Computed values

formula & symmetry & case & functional & remark & result \\
\hline
orthorhombic Gd2WO6 & P2_12_12_1 & - & r2SCAN & the magnetic order is undecided & net spin moment 0.00 μB/atom \\
tetragonal magnesium germanium nitride (MgGeN2) & I-42d & temperature: 300 & r2SCAN+rVV10 & - & lattice thermal conductivity κ_L in the c direction at 300 K from the phonon BTE with the r2SCAN functional 72.44 W/m-K \\
rhombohedral Ag7Co7Au6Rh6O26 & R-3 & - & r2SCAN+U & - & modulus of elasticity in shear 58 GPa; modulus of elasticity in tension 156 GPa \\
triclinic copper(II) titanate (CuTiO3) & P-1 & - & a learned potential, harmonic, on a structure that the potential relaxed and DFT didn't & - & minimum optical mode frequency at Γ from a machine-learning force field (MLFF, imaginary modes negative) 133 cm⁻¹; ML-potential frequency of the top Gamma-point phonon excluding the LO shift 754 cm⁻¹; minimum phonon frequency over cell-doubling q-points with a machine-learned interatomic potential (negative values denote imaginary frequencies) 87 cm⁻¹; largest imaginary phonon frequency from a machine-learning potential (given as negative, 0 if none) 0 cm⁻¹; upper limit of the phonon spectrum predicted by an ML potential 829 cm⁻¹; MLIP-predicted mean phonon wavenumber 379 cm⁻¹ \\
tetragonal BeAl2GeN4 & I-4 & - & r2SCAN & - & cell volume per atom 9.9 Å³ per atom \\
rhombohedral Sr2Mg2Cu3Zn12 & R-3m & (10-11) surface & r2SCAN & - & workfunction 3.24 eV \\
Ba2CdTaO6 & Fm-3m & - & r2SCAN+rVV10 & - & formation energy per atom -2.72 eV per atom \\
orthorhombic NaSrLaZn3O6 & P2_12_12_1 & - & r2SCAN & - & density 5.66 g/cm^3; energy relative to competing phases 26 meV/atom; cohesive energy 4.61 eV per atom \\
monoclinic TbBiV2W2O12 & P2_1 & - & r2SCAN+U & 4f moments left out & site magnetic moment (max.) 1.47 Bohr magnetons; J_s 0.21 T; energy of the lowest non-ferromagnetic order relative to the ferromagnetic state 1 meV per magnetic atom \\
tetragonal KAlTe2 & I4/mcm & - & HSE06 & - & calculated direct band gap 2.55 eV \\
orthorhombic NaGaAs4 & Pnma & - & r2SCAN+rVV10 & - & net spin moment 0.00 μB/atom \\
tetragonal tantalum orthoborate (TaBO4) & I4_1/a & temperature: 300 & Boltzmann equation in r2SCAN & - & average lattice thermal conductivity at 300 K from the Boltzmann transport equation with r2SCAN 20.62 W/m-K; r2SCAN phonon thermal conductivity κ_ph in the direction of poorest heat conduction at 300 K 12.6 W/m-K; max/min LTC anisotropy at 300 K (DFT-r2SCAN + BTE) 1.96; mean ratio of phonon line width to phonon frequency at 300 K (DFT-BTE, r2SCAN) 0.80 %; proportion of κ_L due to wave-like phonon tunnelling at 300 K (Boltzmann equation, r2SCAN) 1.81 % \\